Calculated properties

crystal, method, remark, result, observed
interface of β-Al0.25In0.5Ga1.25O3 with β-AlGa0.75In0.25O3 (substrate: β-Al0.25In0.25Ga1.5O3(−201)), a dielectric-dependent hybrid+SOC, -, conduction band offset ΔEc (positive if lower in β-Al0.25In0.5Ga1.25O3) 0.613 eV; computed bandgap of β-Al0.25In0.5Ga1.25O3 4.65 eV; computed bandgap of β-AlGa0.75In0.25O3 5.64 eV, -
In0.4375Ga0.5625As/In0.1875Al0.8125As0.75Sb0.25 on In0.9125Al0.0875As(001), HSE06+SOC, -, conduction band offset ΔEc (positive if lower in In0.4375Ga0.5625As) 0.930 eV; valence band offset ΔEv (positive if lower in In0.1875Al0.8125As0.75Sb0.25) 0.195 eV; computed bandgap of In0.4375Ga0.5625As 0.262 eV; computed bandgap of In0.1875Al0.8125As0.75Sb0.25 1.39 eV, -
GaSb/In0.0625Al0.9375As on In0.535Al0.465As(001), HSE06+SOC, -, conduction band offset ΔEc (positive if lower in GaSb) -0.247 eV; valence band offset ΔEv (positive if lower in In0.0625Al0.9375As) 1.25 eV; computed bandgap of GaSb 0.650 eV; computed bandgap of In0.0625Al0.9375As 1.65 eV, -
In0.4375Ga0.5625As/Al0.5Ga0.5As0.75Sb0.25 on GaAs(001), HSE06+SOC, -, conduction band offset ΔEc (positive if lower in In0.4375Ga0.5625As) 0.652 eV; valence band offset ΔEv (positive if lower in Al0.5Ga0.5As0.75Sb0.25) 0.00750 eV; computed bandgap of In0.4375Ga0.5625As 0.784 eV; computed bandgap of Al0.5Ga0.5As0.75Sb0.25 1.44 eV, -
interface of NaSbO3 with AgNbO3 (substrate: LSAT(001)), a dielectric-dependent hybrid+SOC, this method failed a lab check: barrier for electrons, conduction band offset ΔEc (positive if lower in NaSbO3) 0.258 eV, -
interface of InAs with Al0.4375Ga0.5625As0.125Sb0.875 (substrate: InP(001)), HSE06+SOC, -, conduction band offset ΔEc (positive if lower in InAs) 1.11 eV; valence band offset ΔEv (positive if lower in Al0.4375Ga0.5625As0.125Sb0.875) -0.444 eV; computed bandgap of InAs 0.319 eV; computed bandgap of Al0.4375Ga0.5625As0.125Sb0.875 0.989 eV, -
GaAs0.5Sb0.5/AlAs on In0.043Ga0.957As(110), HSE06+SOC, -, conduction band offset ΔEc (positive if lower in GaAs0.5Sb0.5) 0.0549 eV; valence band offset ΔEv (positive if lower in AlAs) 1.24 eV; computed bandgap of GaAs0.5Sb0.5 0.698 eV; computed bandgap of AlAs 1.99 eV, -
interface of NaSb0.75Ta0.25O3 with PbTiO3 (substrate: CaTiO3(001)), a dielectric-dependent hybrid+SOC, this method failed a lab check: barrier for electrons, conduction band offset ΔEc (positive if lower in NaSb0.75Ta0.25O3) -0.387 eV, -
GaN/Al0.625Ga0.375N on GaN(0001), HSE06+SOC, -, conduction band offset ΔEc (positive if lower in GaN) 0.719 eV; computed bandgap of GaN 3.22 eV; computed bandgap of Al0.625Ga0.375N 4.31 eV, -
interface of Ga0.875In0.125As with Al0.375Ga0.625As0.6875P0.3125 (substrate: Ga0.875In0.125As(001)), HSE06+SOC, -, conduction band offset ΔEc (positive if lower in Ga0.875In0.125As) 0.456 eV; valence band offset ΔEv (positive if lower in Al0.375Ga0.625As0.6875P0.3125) 0.266 eV; computed bandgap of Ga0.875In0.125As 1.05 eV; computed bandgap of Al0.375Ga0.625As0.6875P0.3125 1.77 eV, -
interface of CaZrO3 with NaSbO3 (substrate: SrTiO3(001)), a dielectric-dependent hybrid+SOC, this method failed a lab check: barrier for electrons, conduction band offset ΔEc (positive if lower in CaZrO3) -3.40 eV, -
GaAs0.3125Sb0.6875/In0.0625Al0.9375As on In0.25Ga0.75As(001), HSE06+SOC, -, conduction band offset ΔEc (positive if lower in GaAs0.3125Sb0.6875) -0.0916 eV; valence band offset ΔEv (positive if lower in In0.0625Al0.9375As) 1.23 eV; computed bandgap of GaAs0.3125Sb0.6875 0.727 eV; computed bandgap of In0.0625Al0.9375As 1.87 eV, -
interface of In0.3125Ga0.6875As0.0625Sb0.9375 with Al0.875Ga0.125As0.0625Sb0.9375 (substrate: GaSb(001)), HSE06+SOC, -, conduction band offset ΔEc (positive if lower in In0.3125Ga0.6875As0.0625Sb0.9375) 0.624 eV; valence band offset ΔEv (positive if lower in Al0.875Ga0.125As0.0625Sb0.9375) 0.508 eV; computed bandgap of In0.3125Ga0.6875As0.0625Sb0.9375 0.311 eV; computed bandgap of Al0.875Ga0.125As0.0625Sb0.9375 1.44 eV, -
interface of In0.375Ga0.625As0.875Sb0.125 with In0.0625Al0.9375As0.625Sb0.375 (substrate: InP(001)), HSE06+SOC, -, conduction band offset ΔEc (positive if lower in In0.375Ga0.625As0.875Sb0.125) 0.800 eV; valence band offset ΔEv (positive if lower in In0.0625Al0.9375As0.625Sb0.375) 0.251 eV; computed bandgap of In0.375Ga0.625As0.875Sb0.125 0.502 eV; computed bandgap of In0.0625Al0.9375As0.625Sb0.375 1.55 eV, -
CdSe/Zn0.25Mg0.75Se0.0625Te0.9375 on ZnTe(001), HSE06+SOC, -, conduction band offset ΔEc (positive if lower in CdSe) 1.55 eV; valence band offset ΔEv (positive if lower in Zn0.25Mg0.75Se0.0625Te0.9375) -0.336 eV; computed bandgap of CdSe 1.38 eV; computed bandgap of Zn0.25Mg0.75Se0.0625Te0.9375 2.60 eV, -
interface of Ga0.6875Al0.3125As with In0.25Al0.6875Ga0.0625P (substrate: GaAs(001)), HSE06+SOC, -, conduction band offset ΔEc (positive if lower in Ga0.6875Al0.3125As) -0.314 eV; valence band offset ΔEv (positive if lower in In0.25Al0.6875Ga0.0625P) 0.636 eV; computed bandgap of Ga0.6875Al0.3125As 1.72 eV; computed bandgap of In0.25Al0.6875Ga0.0625P 2.04 eV, -
Zn0.3125Cd0.6875Se/Zn0.5Mg0.5Se0.9375Te0.0625 on InP(001), HSE06+SOC, -, conduction band offset ΔEc (positive if lower in Zn0.3125Cd0.6875Se) 0.782 eV; valence band offset ΔEv (positive if lower in Zn0.5Mg0.5Se0.9375Te0.0625) 0.277 eV; computed bandgap of Zn0.3125Cd0.6875Se 1.56 eV; computed bandgap of Zn0.5Mg0.5Se0.9375Te0.0625 2.62 eV, -
interface of Al0.9375Ga0.0625P0.6875Sb0.3125 with GaP0.8125As0.1875 (substrate: AlAs0.0625P0.9375(110)), HSE06+SOC, -, conduction band offset ΔEc (positive if lower in Al0.9375Ga0.0625P0.6875Sb0.3125) 0.838 eV; valence band offset ΔEv (positive if lower in GaP0.8125As0.1875) 0.424 eV; computed bandgap of Al0.9375Ga0.0625P0.6875Sb0.3125 0.859 eV; computed bandgap of GaP0.8125As0.1875 2.12 eV, -
interface of GaAs with Ga0.5Al0.5As (substrate: GaAs(001)), HSE06+SOC, -, conduction band offset ΔEc (positive if lower in GaAs) 0.362 eV; valence band offset ΔEv (positive if lower in Ga0.5Al0.5As) 0.290 eV; computed bandgap of GaAs 1.30 eV; computed bandgap of Ga0.5Al0.5As 1.96 eV, "the interface of GaAs with Al0.5Ga0.5As: valence band offset 0.21 eV (in size, optical)"
interface of GaSb0.625P0.375 with InP (substrate: GaSb0.625P0.375(110)), HSE06+SOC, -, conduction band offset ΔEc (positive if lower in GaSb0.625P0.375) -0.412 eV; computed bandgap of InP 1.40 eV, -
interface of Ge with Ge0.15625Si0.84375 (substrate: Ge(110)), HSE06+SOC, -, conduction band offset ΔEc (positive if lower in Ge) -0.362 eV; valence band offset ΔEv (positive if lower in Ge0.15625Si0.84375) 0.476 eV; computed bandgap of Ge 0.716 eV; computed bandgap of Ge0.15625Si0.84375 0.830 eV, -
interface of Ge with Ge0.6875Si0.3125 (substrate: Ge0.6875Si0.3125(001)), HSE06+SOC, -, conduction band offset ΔEc (positive if lower in Ge) -0.0923 eV; valence band offset ΔEv (positive if lower in Ge0.6875Si0.3125) 0.324 eV; computed bandgap of Ge 0.699 eV; computed bandgap of Ge0.6875Si0.3125 0.931 eV, -
In0.875Ga0.125As0.4375P0.5625/InAs0.125P0.875 on InP(001), HSE06+SOC, -, conduction band offset ΔEc (positive if lower in In0.875Ga0.125As0.4375P0.5625) 0.137 eV; valence band offset ΔEv (positive if lower in InAs0.125P0.875) 0.158 eV; computed bandgap of In0.875Ga0.125As0.4375P0.5625 0.939 eV; computed bandgap of InAs0.125P0.875 1.23 eV, -
interface of In0.5Al0.0625Ga0.4375As with Al0.3125In0.6875P (substrate: InP(001)), HSE06+SOC, -, conduction band offset ΔEc (positive if lower in In0.5Al0.0625Ga0.4375As) 0.653 eV; valence band offset ΔEv (positive if lower in Al0.3125In0.6875P) 0.440 eV; computed bandgap of In0.5Al0.0625Ga0.4375As 0.742 eV; computed bandgap of Al0.3125In0.6875P 1.83 eV, -